formula & symmetry & case & theory & remark & result \\
\hline
protonolysis channel of the gas-phase AlF3 + (CH3)3CNH2 reaction leading to Al((CH3)3CNH)F2 + HF & - & - & collision-limit rate theory on ωB97M-V//ωB97X-D3(BJ) & this method missed its lab check on rates; no saddle was found, and the real rate may be far lower; the pair may be trapped as a complex & log10 of an upper bound on the reaction probability per collision (100 °C, high-pressure limit) -11.5; log10 of an upper bound on the reaction probability per collision (200 °C, high-pressure limit) -9.3; log10 of an upper bound on the reaction probability per collision (300 °C, high-pressure limit) -7.8; log10 of an upper bound on the reaction probability per collision (400 °C, high-pressure limit) -6.8 \\
reaction Ru(hfac)2(CO)2(g) + 6 (CH3)2NNH2(g) → Ru(s) + 6 CH3NCH2(g) + 6 HCN(g) + 6 CO(g) + H2(g) + 12 HF(g) & - & hfac: hexafluoroacetylacetonate & ωB97M-V with measured sublimation enthalpies & this method missed its lab check & reaction enthalpy at 298 K 5.65 eV \\
3C-SiC & F-43m & interstitial N, 3C polytype, charge 0, C2v symmetry & HSE06 at r2SCAN's lattice & - & bond length N-C (at the defect) 1.383 Å \\
surface-fluorinated (-111)-oriented monoclinic HfO2 (fluorine areal density 18.3 nm⁻²) & - & Si atom (bonded to H and 3 C) of intact adsorbed SiHMe3, coverage 0.76 per nm² & r2SCAN ΔSCF on r2SCAN+rVV10 geometries & its lab check passed, but had no case like this; the surface is metastable, as it has a lower form; a bond of the surface opens & core-level Si 2p3/2 binding energy (from the vacuum level of the adsorbate-free surface, calibrated to one measured line) 106.40 eV \\